Calculated properties

Calculations on Pd3InCu2 in P-3m1 with WC yield a formation energy of -0.1 eV per atom.

Calculations on Yb4Ag3PtSb4 in P-43m, no. 215 with r²SCAN yield a formation energy of -0.8 eV per atom.

With HSE06+D3(BJ), we obtain for BiSbTe2S in P2/m, no. 10 a formation energy of -0.3 eV per atom.

With LAK, we obtain for V3CrB2 in Fmm2, no. 42 (remark: doubtful: it includes the strain energy of another functional's geometry) a formation energy of -0.4 eV per atom.

With HSE, we obtain for Ca2HfNbN4 in P2/m a formation energy of -1.4 eV per atom.

Calculations on GaAsO4 in C2221 with r2SCAN+D3(BJ)-ATM yield a formation energy of -1.6 eV per atom. Experiment gives GaAsO4 (P3121) a formation enthalpy of -240.6 kcal/mol, or -1.739 eV/atom (298 K).

Calculations on NaSrP in F-43m, no. 216 with PET-OMAD-S (machine-learned potential) yield a formation energy of -0.8 eV per atom.

With LDA, we obtain for Mg4ZnO5 in I4/m a formation energy of -2.9 eV per atom.

Calculations on HfZrSe10 in Amm2, no. 38 with LDA (remark: doubtful: it includes the strain energy of another functional's geometry) yield a formation energy of -0.7 eV per atom.

With optB88-vdW, we obtain for Mg2HgZnTe4 in P-4m2, no. 115 a formation energy of -0.6 eV per atom.

With LDA, we obtain for TaAu3Al2 in P4/mmm, no. 123 a formation energy of -0.3 eV per atom.

With r²SCAN, we obtain for LuSb2O4Cl in P4/mmm a formation energy of -2.2 eV per atom.

Calculations on RbAuH2 in R-3m, no. 166 with GGA-PBEsol yield a formation energy of -0.2 eV per atom.

Calculations on Sr7MgSi4 in P-43m, no. 215 with GGA-PBEsol yield a formation energy of -0.3 eV per atom.

With HSE, we obtain for Zr4AlGe in I422 a formation energy of -0.6 eV per atom.

With r²SCAN, we obtain for Cs2TeI4 in I4/mmm, no. 139 a formation energy of -1.2 eV per atom.

Calculations on Mo3Zn in Pm-3n, no. 223 with PET-OMat-S (machine-learned potential) yield a formation energy of 0.1 eV per atom.

Calculations on ZnLa2 in P4/mmm, no. 123 with HSE yield a formation energy of -0.2 eV per atom.

Calculations on OsPdP in F-43m, no. 216 with r2SCAN+SOC yield a formation energy of -0.2 eV per atom.

Calculations on Hf3Zr2TiAu3Cu3 in Cmm2 with GGA-PBEsol (remark: doubtful: it relaxed to a cell whose proportions differ from the given one's by over 8%) yield a formation energy of -0.3 eV per atom.

Calculations on rhombohedral Ba2BiSbO6 with HSE (remark: doubtful: it includes the strain energy of another functional's geometry) yield a formation energy of -2.1 eV per atom.

With GGA-PBEsol, we obtain for ZrVGa in P4/nmm, no. 129 a formation energy of -0.4 eV per atom.

Calculations on Sr2CuGe in R3m with SevenNet-0 (machine-learned potential) yield a formation energy of -0.4 eV per atom.

With r²SCAN, we obtain for TaGeSi in Fdd2 a formation energy of -0.3 eV per atom.

With TPSS, we obtain for Ga3BP3Sb in P3m1, no. 156 (remark: doubtful: it includes the strain energy of another functional's geometry) a formation energy of 0.0 eV per atom.

With BLYP, we obtain for YRh2NiB in P4/mmm, no. 123 a formation energy of -0.7 eV per atom.

With HSE, we obtain for Fe5Ga in C2/m, no. 12 a formation energy of -0.1 eV per atom.

Calculations on V4MoC4 in I4/m, no. 87 with SG4 yield a formation energy of -0.5 eV per atom.

With GGA-PBEsol, we obtain for ScNi2Ge2 in I4/mmm, no. 139 a formation energy of -0.6 eV per atom.

With vdW-DF3-opt2, we obtain for chalcopyrite MgGeAs2 a formation energy of -0.3 eV per atom.

With rVV10, we obtain for In5AlN4As2 in P3m1, no. 156 (remark: doubtful: it includes the strain energy of another functional's geometry) a formation energy of 0.0 eV per atom.

Calculations on In3AuP4 in I-42m, no. 121 with r²SCAN yield a formation energy of -0.1 eV per atom.